Bi2OS2 (P4/nmm), +2% isotropic strain within the (001) plane / rVV10 / volume 23.3 Å³/atom
Na2ZnSnSTe3 (Cm) / PBEsol (remark: without LO-TO splitting) / highest-frequency Γ mode without LO–TO splitting 297 1/cm